Q: What does DFT-r2SCAN give for Ta4WRu3 (space group P4/mmm)?
A: The formation energy is -0.33 eV per atom.

Task: estimate the r2SCAN+SOC result for GaY3N (space group Pm-3m, No. 221).
Answer: density of states within about 0.2 eV of the Fermi level 0.367 states/eV per atom